Computed values

HSE06 gives Al20Ag11Cd [I-4m2, tetragonal] a density of states within about 0.4 eV of the Fermi level of 0.323 states/eV per atom.
PBEsol gives Cl substituting for S in AuCu2GaS4 [I-42m] (1 in 16) a density of states within about 0.4 eV of the Fermi level of 0.532 states/eV per atom.
r2SCAN gives a neutral carbon interstitial defect (C(i)) in PdRh2Si2 [P4/mbm, tetragonal] (cell size N_atoms = 30) a density of states within about 0.4 eV of the Fermi level of 0.305 states/eV per atom.
r2SCAN+D3(BJ)-ATM gives a neutral O interstitial in Ba8RhPt3 [R-3m] (24-atom cell) a density of states within about 0.4 eV of the Fermi level of 0.562 states/eV per atom.
r2SCAN+D3(BJ)-ATM predicts that Sc substituting for Ta (4-fold site) in Ta3Si [P1] (1 in 24) has a density of states within about 0.4 eV of the Fermi level of 0.607 states/eV per atom.
r2SCAN predicts that a nickel substitutional on silicon (Ni(Si)) (site 4 of 6) in Co3Ru5Ge2Si6 [P4mm, tetragonal] (8.33% Ni doping) has a density of states within about 0.4 eV of the Fermi level of 0.265 states/eV per atom, a spin polarisation near the Fermi level of -9.04 %, a net spin moment of the cell of 7.487 μB and a largest spin moment on one atom of 1.336 μB.
r2SCAN predicts that an yttrium substitutional on barium (Y(Ba)) (site 1 of 2) in six-layer hexagonal barium ruthenate (site fraction 1/6) has a density of states within about 0.4 eV of the Fermi level of 0.606 states/eV per atom.
r2SCAN+D3(BJ) predicts that NiAs-type CuSn has a density of states within about 0.4 eV of the Fermi level of 0.310 states/eV per atom.
r2SCAN+SOC predicts that lead at a substitutional site (Pb(Ag)) in silver [Fm-3m, cubic] (site fraction 1/27) (remark: doubtful) has a density of states within about 0.4 eV of the Fermi level of 0.265 states/eV per atom.
PBEsol gives Al3RuNb2 [P63/mmc, hexagonal] a density of states within about 0.4 eV of the Fermi level of 0.658 states/eV per atom, a shear modulus (Hill average) of 94.85 GPa, a Young's modulus (Hill average) of 241.6 GPa, an elastic constant C11 of 294.3 GPa, an elastic constant C12 of 100.1 GPa and an elastic constant C13 of 133.2 GPa.
PBEsol predicts that Cu2Ta [P6/mmm, hexagonal] has a density of states within about 0.4 eV of the Fermi level of 0.328 states/eV per atom.
optB88-vdW gives a neutral native gold interstitial (Au(i)) in BiAu3Sr2 [Fmmm, orthorhombic] (cell size N_atoms = 36) a density of states within about 0.4 eV of the Fermi level of 0.318 states/eV per atom.
r2SCAN gives ZnAuNi2 [P4/mmm, tetragonal] a density of states within about 0.4 eV of the Fermi level of 0.724 states/eV per atom, a spin polarisation near the Fermi level of -56.61 % and a largest spin moment on one atom of 0.390 μB.
LDA gives a neutral native palladium interstitial (Pd(i)) in Ga4Pd8Y [C2/m, monoclinic] (cell size N_atoms = 26) a density of states within about 0.4 eV of the Fermi level of 0.388 states/eV per atom.
LDA predicts that a cobalt substitutional on nickel (Co(Ni)) in Ni4Mg3P4 [C2/m, monoclinic] (site fraction 1/12) has a density of states within about 0.4 eV of the Fermi level of 0.437 states/eV per atom.
r2SCAN gives a silver substitutional on zinc (Ag(Zn)) (4-fold site) in Ga4Zn3ScLa2 [C222, orthorhombic] (site fraction 1/9) a density of states within about 0.4 eV of the Fermi level of 0.415 states/eV per atom.